| Crystal | Space group | Method | Atomic volume [Å3/atom] |
|---|---|---|---|
| Na₂TiPoO₆ | No. 146 | r2SCAN meta-GGA | 13 |